Calculated properties

[optB88-vdW] kesterite-type Cu2ZnGeS4: B_0 = 76 GPa
[WC] AlYAg2 (Fm-3m): ΔH_f = -0.4 eV atom⁻¹
[optPBE-vdW] tetragonal La2Ir3CuZn4 (P-4m2), on the lattice of La2Ir3CuAl4: electronic density of states near the Fermi level (within about 0.2 eV) = 0.420 states/eV per atom
[AM05] Mo4Cr3WMn4Si4 (P-43m): electronic density of states near the Fermi level (within about 0.4 eV) = 0.938 states/eV per atom